Computed values

Task: estimate the HSE06 hybrid DFT result for a complex of a Si dopant on a Zn site and a vacancy on the Zn sublattice (Si<sub>Zn</sub>–V<sub>Zn</sub>) in wurtzite ZnO (charge +2, spin 1, about Cs symmetry, nucleus: Zn with 4 O at 1.94 to 2.00 Å, 2.0 Å from the atom with the most spin, mean of 2 alike, the higher in isotropic coupling's size of 2 such).
Answer: quadrupole coupling eQVzz/h of ⁶⁷Zn 16.9 MHz, field-gradient asymmetry η 0.23, net spin on the atom (in its Voronoi cell) 0.007 electrons, net s spin on the atom (in its PAW sphere) -0.005 electrons, net p spin on the atom (in its PAW sphere) -0.006 electrons and net d spin on the atom (in its PAW sphere) 0.018 electrons

Q: What does HSE06 hybrid DFT give for a complex of a H interstitial and a native O interstitial (H<sub>i</sub>–O<sub>i</sub>) in InGaZnO<sub>4</sub> [P2/m, #10] (Ga and Zn ordered in rows, charge 0, spin 1/2, about C1 symmetry, nucleus: Zn with 5 O at 1.96 to 2.05 Å, 2.05 Å from the atom with the most spin) (remark: this charge is never the stable one)?
A: The quadrupole coupling eQVzz/h of ⁶⁷Zn is -15.7 MHz, the field-gradient asymmetry η is 0.05, the net spin on the atom (in its Voronoi cell) is -0.001 electrons, the net s spin on the atom (in its PAW sphere) is -0.005 electrons, the net p spin on the atom (in its PAW sphere) is -0.005 electrons and the net d spin on the atom (in its PAW sphere) is 0.008 electrons.